{"compound": "silyl-transfer reaction SiF4 + Si2Cl6 → SiCl3SiF3 + SiCl3F in the gas phase", "method": "ωB97M-V//ωB97X-D3(BJ)", "Eckart tunnelling correction κ for the highest-energy TS at 100 °C": 1, "Eckart tunnelling correction κ for the highest-energy TS at 200 °C": 1, "Eckart tunnelling correction κ for the highest-energy TS at 300 °C": 1, "Eckart tunnelling correction κ for the highest-energy TS at 400 °C": 1}
{"compound": "the gas-phase protolysis Pt(CH3O)F5 + CH3OH → Pt(CH3O)2F4 + HF", "method": "ωB97M-V//ωB97X-D3(BJ)", "Eckart tunnelling correction κ for the highest-energy TS at 100 °C": 1, "Eckart tunnelling correction κ for the highest-energy TS at 200 °C": 1, "Eckart tunnelling correction κ for the highest-energy TS at 300 °C": 1, "Eckart tunnelling correction κ for the highest-energy TS at 400 °C": 1}
{"compound": "gas-phase oxidative addition CuCp + HCl → CuHCpCl", "method": "ωB97M-V//ωB97X-D3(BJ)", "Eckart transmission coefficient κ at 100 °C (highest TS, triplet pathway)": 1, "Eckart transmission coefficient κ at 200 °C (highest TS, triplet pathway)": 1, "Eckart transmission coefficient κ at 300 °C (highest TS, triplet pathway)": 1, "Eckart transmission coefficient κ at 400 °C (highest TS, triplet pathway)": 1}
{"compound": "gas-phase addition Mo((CH3)3CN)2Cl2 + SiH2Cl2 → Mo(SiH2ClNC(CH3)3)((CH3)3CN)Cl3", "method": "ωB97M-V//ωB97X-D3(BJ)", "Eckart tunnelling correction κ for the highest-energy TS at 100 °C": 1, "Eckart tunnelling correction κ for the highest-energy TS at 200 °C": 1, "Eckart tunnelling correction κ for the highest-energy TS at 300 °C": 1, "Eckart tunnelling correction κ for the highest-energy TS at 400 °C": 1}
{"compound": "protonolysis reaction GeCl3NH2(g) + NH3(g) → GeCl2(NH2)2(g) + HCl(g)", "method": "ωB97M-V//ωB97X-D3(BJ)", "Eckart tunnelling correction κ for the highest-energy TS at 100 °C": 1, "Eckart tunnelling correction κ for the highest-energy TS at 200 °C": 1, "Eckart tunnelling correction κ for the highest-energy TS at 300 °C": 1, "Eckart tunnelling correction κ for the highest-energy TS at 400 °C": 1}
{"compound": "gas-phase HCl activation by Pt(CH2CHCH2)2 through oxidative addition to yield PtH(CH2CHCH2)2Cl", "method": "ωB97M-V//ωB97X-D3(BJ)", "Eckart tunnelling correction κ for the highest-energy TS at 100 °C": 1.4, "Eckart tunnelling correction κ for the highest-energy TS at 200 °C": 1.2, "Eckart tunnelling correction κ for the highest-energy TS at 300 °C": 1.1, "Eckart tunnelling correction κ for the highest-energy TS at 400 °C": 1.1}
{"compound": "exchange reaction CoCl2(g) + SiH(CH3)3(g) → CoHCl(g) + SiCl(CH3)3(g)", "method": "ωB97M-V//ωB97X-D3(BJ)", "Eckart tunnelling correction κ for the highest-energy TS at 100 °C": 1, "Eckart tunnelling correction κ for the highest-energy TS at 200 °C": 1, "Eckart tunnelling correction κ for the highest-energy TS at 300 °C": 1, "Eckart tunnelling correction κ for the highest-energy TS at 400 °C": 1}